Simulation summary

formula & space group & functional & magnetisation μ$_{0M}$ [T] & spin polarization of the density of states at the Fermi level [%] \\
\hline
ZrCoAl & P$\bar{6}$2m & r2SCAN meta-GGA & 0.075 & 8 \\